Simulation summary

crystal, space group, case, method, remark, result
monoclinic HfO2, P21/c, "Zr on Hf's site next to a vacancy of O, on the O site with 3 Hf neighbours at a mean 2.08 Å, net spin 1 μB at charge +1 and 0 μB at charge 0, in a metastable form at charge 0", DFT-r2SCAN, the host also self-traps holes; such values missed their lab check, FWHM at 0 K of the luminescence from hole capture by a centre of charge 0 0.48 eV
4H-silicon carbide, P6₃mc, "point defect W_Si, quasi-cubic Si site, spin moment 0 μB in charge state +2 and 1 μB in charge state +1", DD-r2SCAN, such values missed their lab check, 0 K emission peak width (FWHM) for capture of a CBM electron by the +2 charge state 0.39 eV; FWHM at 0 K of the luminescence from hole capture by a centre of charge +1 0.39 eV
diamond-cubic Ge, Fd-3m, "interstitial vanadium (V, which isn't a vacancy), net spin 3 μB at charge +2 and 4 μB at charge +1", DFT-HSE06, such values missed their lab check, 0 K emission peak width (FWHM) for capture of a CBM electron by the +2 charge state 0.04 eV; FWHM at 0 K of the luminescence from hole capture by a centre of charge +1 0.04 eV
β-gallium oxide, -, "point defect As_O, 4-fold Ga-coordinated O site, mean distance 2.01 Å, total magnetic moment 1 μB for q = +4 and 0 μB for q = +3", DD-r2SCAN, it has rearranged away from the named sites; one charge is never the lowest (negative U); an unsure charge correction; one vibration describes it poorly; the host also self-traps holes; such values missed their lab check, FWHM at 0 K of the luminescence from hole capture by a centre of charge +3 0.45 eV
quartz (silica), P3₂21, "point defect P_Si, M_tot = 1 μ_B at q = 0, M_tot = 0 μ_B at q = -1, metastable state at q = -1", HISS, one charge is never the lowest (negative U); such values missed their lab check, FWHM at 0 K of the luminescence from hole capture by a centre of charge -1 0.79 eV
α-gallium nitride, -, "point defect Moᵢ, M_tot = 2 μ_B at q = +4, M_tot = 3 μ_B at q = +3, metastable state at q = +4", DFT-HSE06, such values missed their lab check, 0 K emission peak width (FWHM) for capture of a CBM electron by the +4 charge state 0.46 eV
diamond cubic silicon, -, "point defect Bi_Si, spin magnetic moments of 0 and 1 μB in charge states +1 and 0, respectively", HISS, depends on the cell's size; such values missed their lab check, FWHM at 0 K of the luminescence from hole capture by a centre of charge 0 0.05 eV
hexagonal lanthanum oxide, P-3m1, "point defect V_O, 6-fold La-coordinated O site, mean distance 2.73 Å, total magnetic moment 1 μB for q = +1 and 0 μB for q = 0", HISS, the host also self-traps holes; such values missed their lab check, FWHM at 0 K of the luminescence from hole capture by a centre of charge 0 0.40 eV
HfZrO4, Pc, "W on Hf's site, net spin 0 μB at charge +2 and 1 μB at charge +1", HISS, the host also self-traps holes; such values missed their lab check, FWHM at 0 K of the luminescence from hole capture by a centre of charge +1 0.55 eV
zinc-blende SiGe, F-43m, "point defect Hg_Si, ordered alloy, total magnetic moment 1 μB for q = -1 and 0 μB for q = -2", DD-r2SCAN, such values missed their lab check, 0 K emission peak width (FWHM) for capture of a CBM electron by the -1 charge state 0.11 eV; FWHM at 0 K of the luminescence from hole capture by a centre of charge -2 0.05 eV
beta-Si3N4, P63/m, "Au on Si's site, net spin 0 μB at charge -1 and 1 μB at charge -2, in a metastable form at charge -1", DFT-HSE06, a lower electronic state was found; such values missed their lab check, 0 K emission peak width (FWHM) for capture of a CBM electron by the -1 charge state 0.46 eV; FWHM at 0 K of the luminescence from hole capture by a centre of charge -2 0.46 eV
diamond (carbon), -, "point defect Be_C, spin magnetic moments of 1 and 0 μB in charge states -1 and -2, respectively", DD-r2SCAN, such values missed their lab check, 0 K emission peak width (FWHM) for capture of a CBM electron by the -1 charge state 0.51 eV; FWHM at 0 K of the luminescence from hole capture by a centre of charge -2 0.45 eV